Task: estimate the ωB97X-D3(BJ) result for gaseous C2F6⁻ (doublet, much stretched, anion of: hexafluoroethane) (remark: the ion is at best metastable).
Answer: zero-point energy correction 0.668 eV, lowest harmonic vibrational frequency 46 cm⁻¹ and highest harmonic vibrational frequency 1361 cm⁻¹

Q: What does ωB97X-D3(BJ) give for gaseous Nb(NtBu)⁺ (triplet, cation of: (tert-butylimido)niobium)?
A: The zero-point energy correction is 3.456 eV.

Q: What does ωB97X-D3(BJ) give for gaseous MoCpH(CO)⁺ (doublet, cation of: carbonyl(cyclopentadienyl)hydridomolybdenum)?
A: The zero-point energy correction is 2.769 eV.

Q: What does ωB97X-D3(BJ) give for gaseous CoCl(CO) (name: carbonylchlorocobalt)?
A: The zero-point energy correction is 0.244 eV, the lowest harmonic vibrational frequency is 60 cm⁻¹ and the highest harmonic vibrational frequency is 2196 cm⁻¹.